DFT results

Formula  Symmetry  Method  Bulk modulus [GPa]
ZnMgSe2  P3m1  PET-OMAD-S (machine-learned potential)  53